Simulation summary

[LDA] Sc2ZrAs2Se2 in Pmmm, no. 47, (001) biaxial strain, ε = +1%: near-Fermi-level density of states (DOS, window half-width ≈ 0.2 eV) = 0.383 states/eV per atom, energy difference ΔE with respect to the unstrained lattice = 3.074 meV/atom, direction-averaged in-plane stress σ_ip (positive for tension) = 2.385 GPa
[revTPSS] Cs2SnPCl in P-6m2, no. 187, in the Cs2TiPCl lattice: calculated band gap = 0.00 eV
[PBEsol] Sc2In3GaN6 in Cm, +1.2% biaxial strain in the (001) plane: largest N–ligand distance in the first coordination shell = 2.442 Å, (001) out-of-plane strain = -0.952 %
[HSE06@PBE] MgZnSiO4 in I212121, no. 24: calculated lowest direct bandgap = 5.405 eV
[PBE] GaAl2N3 in P-3m1, no. 164, (0001) biaxial strain, ε = +1.2%: lattice parameter a = 2.964 Å, lattice parameter c = 14.33 Å, mass density = 5.050 g/cm^3, avg. NN distance r_NN = 2.079 Å, shortest bond length from N to its first coordination sphere = 2.061 Å, largest N–ligand distance in the first coordination shell = 2.125 Å
[rSCAN] ordered In0.25Ga0.5Sc0.25N in P3m1, no. 156: calculated lowest direct bandgap = 1.410 eV
[PBE] ordered In0.5AlGa0.5O3 in R3, no. 146, (0001) biaxial strain, ε = +3%: mean atomic volume = 10.4 Å³ per atom
[revTPSS] TaNi3 in I4/mmm, no. 139, in the TaPd3 lattice: near-Fermi-level density of states (DOS, window half-width ≈ 0.2 eV) = 0.515 states/eV per atom, ⟨v_F⟩ = 3.517 10⁵ m/s, largest atomic spin magnetic moment = 0.000 μ_B
[r2SCAN+rVV10] SnO in Pmn21, no. 31 (remark: doubtful: it includes the strain energy of another functional's geometry): formation energy per atom = -1.39 eV/atom; vs observed: SnO (P4/nmm): formation enthalpy -285.8 kJ/mol (298 K)
[PBE+D3(BJ)] SbSI in Pnma, no. 62, (001) biaxial strain, ε = +2%: energy difference ΔE with respect to the unstrained lattice = 3.227 meV/atom, direction-averaged in-plane stress σ_ip (positive for tension) = 0.884 GPa
[SevenNet-0 (machine-learned potential)] TiTaC2 in R-3m, no. 166: formation energy per atom = -0.84 eV/atom
[PBEsol] ordered Hf0.5Ti0.5O2 in R-3m, no. 166, in the HfZrO4 lattice: calculated band gap = 1.51 eV; vs observed: Hf0.5Ti0.5O2 (orthorhombic, Pbcn): optical gap 3.42 eV (film, as deposited, indirect allowed transition, XPS Hf:Ti 0.48:0.52, optical absorption)
[BLYP] PbSi4C5 in I-4m2, no. 119 (remark: doubtful): hole effective mass m_h* harmonically averaged over directions = 0.844 m_0
[PBEsol] TiV3O8 in P2/m, -2.25% biaxial strain in the (001) plane, other dimensions held: near-Fermi-level density of states (DOS, window half-width ≈ 0.4 eV) = 0.438 states/eV per atom, spin polarization P close to the Fermi level = 66.09 %, largest atomic spin magnetic moment = 1.079 μ_B, energy difference ΔE with respect to the unstrained lattice = 18.04 meV/atom, direction-averaged in-plane stress σ_ip (positive for tension) = -12.61 GPa
[PBEsol] Ga2AlP2As in P3m1: lattice parameter a = 3.902 Å, lattice parameter c = 9.566 Å, mass density = 3.993 g/cm^3, avg. NN distance r_NN = 2.373 Å, shortest bond length from Ga to its first coordination sphere = 2.356 Å, largest Ga–ligand distance in the first coordination shell = 2.448 Å
[rev-vdW-DF2] Pb3In2S6 in P3m1, no. 156: mass density = 5.468 g/cm^3, avg. NN distance r_NN = 2.665 Å, lattice parameter a = 4.029 Å, lattice parameter c = 22.54 Å, mean Pb-site bond distance (CN = 4) = 2.848 Å